Computed values

| Compound | Space group | System | Theory | Remark | Result |
|---|---|---|---|---|---|
| monoclinic HfO2 | P21/c | S on O's site next to Sn on Hf's site, charge +4, at a 3-fold site of O, C1 symmetry, local vibrational mode: the 2nd highest of 2, mainly a stretch of O-S | r2SCAN | its lab check passed, but had no case like this | isotope shift of the harmonic wavenumber (³⁴S in place of ³²S at the defect's S) -6.6 cm-1; isotope shift of the harmonic wavenumber (¹⁸O in place of ¹⁶O at an O 1.59 Å from the defect's S) -30.9 cm-1 |
| 2H-MoS2 | - | titanium on the molybdenum site adjacent to nitrogen on the sulfur site, 2H polytype, at the measured lattice, charge -1, Cs symmetry, local vibrational mode: the 2nd highest of 5, mainly a stretch of Ti-N | r2SCAN | - | isotope shift of the harmonic wavenumber (¹⁵N in place of ¹⁴N at the defect's N) -15.9 cm-1; isotope shift of the harmonic wavenumber (⁴⁶Ti in place of ⁴⁸Ti at a Ti 1.96 Å from the defect's N) 1.5 cm-1 |